Simulation summary

Mo3Ti3C2N4 in P-3m1, No. 164, +3.6% shear strain between [11-20] and [1-100]
functional: r2SCAN
computed energy band gap: 0.00 eV

SnRbCsBr2Cl4 in I-4m2, No. 119, +1.5% shear strain between [100] and [001]
functional: HSE06@PBE
computed energy band gap: 3.18 eV

PtNa2O6 in R-3, No. 148, at 3 GPa
functional: PBEsol
remark: doubtful
electron effective mass m*: 1.16 m_0

molybdenum(IV) sulfide (MoS2), sheet
functional: PBEsol
electron affinity (EA): 4.12 eV